When GeSi₂ [#164] (under biaxial strain of -2.4% in the (0001) plane) is calculated with SevenNet-0 (machine-learned potential), the elastic strain energy is 11.70 meV/atom and the direction-averaged in-plane stress σip (positive for tension) is -3.724 GPa.
We ran PET-OMat-S (machine-learned potential) on AlCoCuRu [#99] ([001], [110] shear strain component = +2.25%) and found that its elastic strain energy is 2.552 meV/atom and its τ is 2.938 GPa.
We ran MACE-MPA-0 (machine-learned potential) on InPt₂SbTi₂ [#122] (under biaxial strain of +1.2% in the (001) plane) and found that its elastic strain energy is 2.973 meV/atom and its direction-averaged in-plane stress σip (positive for tension) is 1.960 GPa.
We ran r2SCAN on BaCa₂FGaO₄ [#140] (under biaxial strain of -3% in the (001) plane) and found that its elastic strain energy is 18.86 meV/atom and its direction-averaged in-plane stress σip (positive for tension) is -7.375 GPa.